HISS predicts that LaYPt2 in Amm2 (+1.6% biaxial strain in the (001) plane, other dimensions held) has a N(E) within ~0.2 eV of E_F of 0.532 states/eV per atom, a mean carrier speed at the Fermi energy of 5.574 10⁵ m/s, an elastic strain energy of 7.592 meV per atom and a mean in-plane stress σ_∥ (positive = tensile) of 3.066 GPa.

DFT-r2SCAN predicts that YNbP2 in R-3m has a calculated density of 5.334 g cm⁻³, an average nearest-neighbor distance of 2.625 Å, a unit-cell parameter a of 3.751 Å, a c of 18.69 Å and an average nearest-neighbor distance at the 6-coordinate Nb site of 2.579 Å.